Computed values

When a C atom (bonded to H and 2 N) of intact adsorbed imidazole on am-SiO$_2$ with a surface F concentration of 4.1 at./nm² (θ = 0.69 nm⁻²) is calculated with r2SCAN ΔSCF on r2SCAN+rVV10 geometries (remark: not checked against measurements; one small patch, and a learned potential made the glass; the surface is metastable, as it has a lower form), the core-level C 1s binding-energy shift (relative to C bonded to H and 2 N in gaseous imidazole) is 1.43 eV, the initial-state part of the C 1s shift (relative to C bonded to H and 2 N in gaseous imidazole) is 2.49 eV and the final-state (screening) part of the C 1s shift (relative to C bonded to H and 2 N in gaseous imidazole) is -1.06 eV.